[r2SCAN] Mo2W3 in C2/m: density of states within about 0.2 eV of the Fermi level = 0.446 states/eV per atom
[PBE] Ti2SiGe3 in C2, uniaxial strain ∥ [001]: -0.5%: density of states within about 0.2 eV of the Fermi level = 0.366 states/eV per atom, energy relative to the unstrained cell = 0.377 meV/atom, uniaxial stress, positive in tension = -1.257 GPa